Simulation summary

We ran ωB97X-D3(BJ) on the pre-reactive complex for the oxidative addition reaction Mo(CH2CHCHCH2)2 + NH3 → MoH(CH2CHCHCH2)2(NH2) in the gas phase (triplet) and found that its interatomic distance R(N-H) for the bond cleaved during the reaction is 1.01 Å, its Mayer bond order of the reaction's scissile N–H bond is 0.96, its Mo–N separation for the bond created by the reaction is 2.25 Å, its bond order (Mayer) of the Mo–N bond formed on going from reactants to products is 0.38, its Mo–H separation for the bond created by the reaction is 2.76 Å and its bond order (Mayer) of the Mo–H bond formed on going from reactants to products is 0.00.